Calculations on MnFe2 in Cmcm (+1.2% biaxial strain in the (100) plane) with MEAM (force field) yield a cell volume per atom of 12.1 Å3/atom.
Calculations on IrS₂Te in C2/m with HSE06 yield a density of states N(E) averaged over approximately E_F ± 0.4 eV of 0.230 states/eV per atom.